First-principles data

Manganese at the vanadium position (site 4 of 4) in HfMo3V8 (#156) (site fraction 1/24) was studied in HISS, where its near-Fermi-level density of states (DOS, window half-width ≈ 0.4 eV) equals 0.388 states/eV per atom.